La2Co2O5 (C2/c)
functional: DFT-HSE06
maximum spin magnetic moment on a single atom: 2.610 Bohr magnetons